r2SCAN+rVV10 predicts that BaAu2SiSe4 in I222 has a calculated density of 6.74 g/cc, an energy above the convex hull of competing phases of 26 meV per atom and an E_coh per atom of 4.03 eV atom⁻¹.